crystal	space group	method	DOS effective mass md* of the conduction band [mₑ]	conduction-band effective DOS at 300 K [per cm³]	energy offset of the second conduction band from the first [eV]	hole mass [mₑ]	density-of-states mass md* for holes [mₑ]	valence band effective density of states Nv at 300 K [per cm³]
SrLaAuSeS2	Cmcm, orthorhombic	r²SCAN+rVV10	0.36	5.4e+18	0.15	1.2	2.1	7.8e+19